Calculated properties

Crystal; Space group; Method; Remark; Highest optical phonon frequency at Γ [cm^-1]
Sr2SiTe2S2; P2_1/m, No. 11; r2SCAN+rVV10; without LO-TO splitting; 504